1. HfTi4C2N3 [C2/m], neutral N vacancy (next to 1 Hf and 5 Ti), 30-atom cell, from the pure elements: rev-vdW-DF2 (remark: doubtful: it includes the strain energy of another functional's geometry) defect formation energy 3.3 eV
2. V<sub>3</sub>GaC<sub>2</sub> [P6<sub>3</sub>/mmc, No. 194]: r2SCAN+SOC density of states within about 0.4 eV of the Fermi level 0.520 states/eV per atom
3. TiNbCo2Cu [Pmc21]: GGA-PBEsol transverse speed of sound in a polycrystal 2.858 km/s, elastic Debye temperature 404.6 K
4. Zr<sub>4</sub>PtAg [P4/mmm, No. 123]: PET-MAD-S 1.6 (machine-learned potential) shear modulus (Hill average) 38.96 GPa, Young's modulus (Hill average) 103.8 GPa, elastic constant C11 145.8 GPa, elastic constant C12 92.21 GPa, elastic constant C13 85.99 GPa, elastic constant C33 117.3 GPa
5. (110)-oriented Mg<sub>5</sub>Hf<sub>3</sub> surface [P4/mmm, No. 123], 4.4 Å film: HSEsol work function 3.5 eV
6. Pt<sub>3</sub>Cu<sub>4</sub>Al [R3m, No. 160], Mn incorporated on the Cu sublattice (site 4 of 4), 25% Mn: GGA-PBEsol lattice constant a 2.730 Å, lattice constant c 50.33 Å, mean distance from the doped site to its 12 nearest neighbours 2.655 Å, change in volume per atom 1.523 %
7. NiPt<sub>5</sub>Al<sub>2</sub> [I4/mmm, No. 139]: r²SCAN longitudinal speed of sound in a polycrystal 4.901 km/s, transverse speed of sound in a polycrystal 2.614 km/s, elastic Debye temperature 358.9 K
8. Ca<sub>3</sub>Au<sub>8</sub>Sn<sub>3</sub> [P-1, No. 2], neutral antisite Sn on the Ca sublattice (next to 12 Au and 4 Sn), 28-atom cell: GGA-PBEsol density of states within about 0.4 eV of the Fermi level 0.386 states/eV per atom
9. AcZn2VN4 [I-42m], neutral Zn-on-N antisite, 32-atom cell: r²SCAN net spin moment of the cell 1 μB, largest spin moment on one atom 0.554 μB
10. (010)-oriented Pd<sub>4</sub>Cu<sub>3</sub>In<sub>2</sub> surface [C2/m, No. 12], 6.0 Å film: optB88-vdW work function 4.7 eV
11. In2Ga3Sb5 [I-4m2], (100) surface, 6.7 Å film: r²SCAN electron affinity 4.5 eV
12. V<sub>5</sub>S<sub>8</sub> [C2/m, No. 12]: GGA-PBEsol (remark: doubtful: the cells may be in different spin or electronic states, so their differences needn't come from the stated change) density of states within about 0.4 eV of the Fermi level 0.662 states/eV per atom
13. MgZnS2 [P3m1], (11-20) surface, 5.8 Å film: GW (G₀W₀@r2SCAN) calculated smallest direct gap 5.474 eV
14. CsCl-type SmRh: r²SCAN density of states within about 0.4 eV of the Fermi level 2.333 states/eV per atom, spin polarisation near the Fermi level 77.36 %, shear modulus (Hill average) 19.97 GPa, Young's modulus (Hill average) 55.53 GPa, elastic constant C11 97.74 GPa, elastic constant C12 77.84 GPa
15. (001)-oriented NpB<sub>12</sub> surface [Fm-3m, No. 225], 3.7 Å film: DFT-LDA density of states within about 0.2 eV of the Fermi level 0.753 states/eV per atom, spin polarisation near the Fermi level 40.16 %, largest spin moment on one atom 3.199 μB
16. (100)-oriented RaAgPoF surface [P4/nmm, No. 129], 7.0 Å film: HSE mean distance to the nearest neighbour 2.747 Å, distance between the film's outermost nuclei 5.229 Å, shortest distance between two atoms 2.594 Å
17. (100)-oriented Ti<sub>2</sub>NbAl<sub>3</sub> surface [Cmmm, No. 65], 9.9 Å film: MS-PBEl (remark: doubtful: it includes the strain energy of another functional's geometry) surface energy 1.8 J/m2
18. Cr<sub>2</sub>CoGaO<sub>6</sub> [R3, No. 146], Ni incorporated on the Co sublattice, 25% Ni: GGA-PBEsol net spin moment of the cell 25 μB, largest spin moment on one atom 2.445 μB
19. TiAu3Zn3 [R-3], (0001) surface, 12.0 Å film: GGA-PBEsol calculated band gap 0.0 eV
20. InAs [P4<sub>2</sub>/mnm, No. 136], neutral In vacancy defect, 32-atom cell, In-rich: HSE (remark: doubtful: it includes the strain energy of another functional's geometry) defect formation energy 4.5 eV
21. (100)-oriented ordered Hf<sub>0.5</sub>Ti<sub>1.5</sub>P surface [I4mm, No. 107], 5.4 Å film: GGA-PBEsol surface energy 2.2 J/m2
22. In<sub>4</sub>AlBP<sub>4</sub>As<sub>2</sub> [P1, No. 1]: DFT-LDA (remark: doubtful: it includes the strain energy of another functional's geometry) energy of formation -0.2 eV/atom
23. CuFeCoGe<sub>2</sub> [P2/c, No. 13], Au incorporated on the Cu sublattice, 1 in 6: GAM density of states within about 0.4 eV of the Fermi level 0.715 states/eV per atom
24. ordered InP<sub>0.5</sub>As<sub>0.25</sub>Sb<sub>0.25</sub> [I-4, No. 82], Se incorporated on the P sublattice (site 1 of 2), 1 in 10: r²SCAN calculated widest gap near the Fermi level 0.317 eV, calculated gap between filled and empty levels 0.000 eV